DFT results

At the r2SCAN+rVV10 level, the VN/Ga₀.₆₇Sc₀.₃₃N/VN stack in short circuit ((0001)-oriented wurtzite film, N-terminated (111) electrodes) (8 cation monolayers, zigzag-chain minority-cation order, rs-VN epitaxially strained to the film, abrupt interfaces, single-domain state, values for the interface that P points toward) (remark: not checked against measurements; an electrode reconstructed) shows an area-normalised count of contacts from film gallium to electrode vanadium of 3.5 per nm², a smallest interatomic separation between film-side Ga and electrode-side V of 3.03 Å, an average Ga(film)–V(electrode) contact distance of 3.03 Å, an area-normalised count of contacts from film scandium to electrode vanadium of 10.6 per nm², a smallest interatomic separation between film-side Sc and electrode-side V of 3.25 Å and an average Sc(film)–V(electrode) contact distance of 3.26 Å.